Calculated properties

We ran r²SCAN on Ba2Hg7Te8 [P422] and found that its E<sub>form</sub> is -0.63 eV/atom.
We ran r²SCAN on ScTa3C4 [Pm-3m] and found that its E<sub>form</sub> is -0.78 eV/atom.
We ran r²SCAN on TiLaSrO<sub>4</sub> [No. 12] and found that its E<sub>form</sub> is -3.38 eV/atom.
We ran r²SCAN on Pb<sub>3</sub>CaSr<sub>5</sub> [No. 129] and found that its E<sub>form</sub> is -0.69 eV/atom.